Calculated properties

compound; space group; system; method; result
GaCl₂Br; #12; at a pressure of 1.5 GPa; r2SCAN+D3(BJ); minimum optical phonon frequency ω_min at the Γ point (imaginary modes negative) 28.37 1/cm
Sc₂BiSe; #166; same cell size and shape as In₂BiSe; HSE06; theoretical band gap E_g 0.00 eV